First-principles data

| formula | space group | theory | remark | Pugh's ductility index (B/G) | P-wave velocity VP [km s⁻¹] | shear wave velocity [km s⁻¹] | average sound speed v_avg [km s⁻¹] | Debye characteristic temperature [K] | theoretical minimum κL [W/m-K] |
|---|---|---|---|---|---|---|---|---|---|
| RuGe | Pnma | r2SCAN | metallic, and in good metals electrons carry most of the heat | 2.31 | 5.68 | 2.98 | 3.33 | 405 | 1.1 |
| Y-Hf-Ir compound Y3HfIr4 | No. 123 | r2SCAN | metallic, and in good metals electrons carry most of the heat | 3.16 | 4.10 | 1.94 | 2.18 | 242 | 0.62 |
| Y-Ir-Ag compound Y4IrAg3 | No. 166 | r2SCAN | metallic, and in good metals electrons carry most of the heat | 2.74 | 3.97 | 1.96 | 2.20 | 232 | 0.55 |
| ZrFeAl4 | Pmma | r2SCAN | metallic, and in good metals electrons carry most of the heat | 1.58 | 6.85 | 4.02 | 4.45 | 528 | 1.3 |
| Ni-Pt-Ga compound Ni3Pt3Ga2 | No. 47 | r2SCAN | metallic, and in good metals electrons carry most of the heat | 2.41 | 4.86 | 2.51 | 2.81 | 355 | 0.99 |
| tantalum gold carbide Ta2AuC | No. 194 | r2SCAN | metallic, and in good metals electrons carry most of the heat | 2.57 | 4.68 | 2.37 | 2.66 | 323 | 0.87 |
| LaZnIn4 | P21/m | r2SCAN | metallic, and in good metals electrons carry most of the heat | 3.90 | 3.21 | 1.40 | 1.58 | 161 | 0.39 |
| SiAsS | No. 2 | r2SCAN+rVV10 | - | 1.79 | 3.62 | 2.05 | 2.28 | 238 | 0.53 |
| alpha-RhBi4 | - | r2SCAN+rVV10 | metallic, and in good metals electrons carry most of the heat | 3.06 | 2.46 | 1.17 | 1.32 | 129 | 0.29 |
| CaLaFeMoO6 | No. 7 | r2SCAN+U | - | 2.34 | 6.95 | 3.62 | 4.05 | 525 | 1.5 |
| Ba6Bi2PN | No. 14 | r2SCAN+rVV10 | - | 2.22 | 3.09 | 1.64 | 1.83 | 162 | 0.31 |
| HfZr3C2S2 | No. 156 | r2SCAN | metallic, and in good metals electrons carry most of the heat | 1.42 | 6.82 | 4.11 | 4.54 | 544 | 1.4 |
| V-Cr-Ga compound V3Cr2Ga | No. 123 | r2SCAN | metallic, and in good metals electrons carry most of the heat | 1.68 | 5.70 | 3.29 | 3.65 | 458 | 1.2 |
| scandium tantalum tungsten carbide Sc2TaWC4 | No. 10 | r2SCAN | metallic, and in good metals electrons carry most of the heat | 1.30 | 7.55 | 4.65 | 5.13 | 679 | 1.9 |
| calcium zinc arsenide Ca3Zn2As4 | No. 12 | r2SCAN | metallic, and in good metals electrons carry most of the heat | 1.65 | 4.75 | 2.75 | 3.05 | 323 | 0.72 |
| InOCl | No. 59 | r2SCAN+rVV10 | - | 1.54 | 3.84 | 2.27 | 2.51 | 278 | 0.65 |
| W8Fe | I4/mmm | r2SCAN | metallic, and in good metals electrons carry most of the heat | 2.05 | 5.19 | 2.82 | 3.15 | 376 | 0.97 |
| C10H10CaO8S2 | No. 2 | r2SCAN+rVV10 | - | 3.85 | 4.52 | 1.98 | 2.24 | 302 | 0.97 |
| scandium zirconium carbide ScZr2C2 | No. 71 | r2SCAN | metallic, and in good metals electrons carry most of the heat | 1.32 | 7.32 | 4.49 | 4.96 | 590 | 1.4 |
| SmAsS | No. 62 | r2SCAN | metallic, and in good metals electrons carry most of the heat | 1.50 | 5.00 | 2.97 | 3.29 | 350 | 0.78 |
| C2H3BF4LiN | P21/c | r2SCAN+rVV10 | - | 1.83 | 3.54 | 1.99 | 2.22 | 299 | 0.86 |
| Mg-Pd-Ga compound Mg5Pd4Ga | No. 123 | r2SCAN | metallic, and in good metals electrons carry most of the heat | 3.20 | 4.49 | 2.11 | 2.37 | 279 | 0.76 |
| LaPd7Cu5 | Imm2 | r2SCAN | metallic, and in good metals electrons carry most of the heat | 2.99 | 4.61 | 2.22 | 2.49 | 301 | 0.83 |
| α-CrPO4-type SrCo2Fe(PO4)3 | - | r2SCAN+U | - | 1.97 | 7.03 | 3.86 | 4.31 | 561 | 1.6 |